First-principles data

Calculations on Br at a vacancy trap on the Ti sublattice of Ti₂N (dititanium nitride) (P4₂/mnm, tetragonal) with r²SCAN+rVV10 on rescaled r²SCAN geometries (remark: not checked against measurements) yield a log10 of the vacancies per host atom needed to trap half of the Br (100 °C) of -48.8, a log10 of the vacancies per host atom needed to trap half of the Br (400 °C) of -27.1 and a log10 of the vacancies per host atom needed to trap half of the Br (800 °C) of -17.1.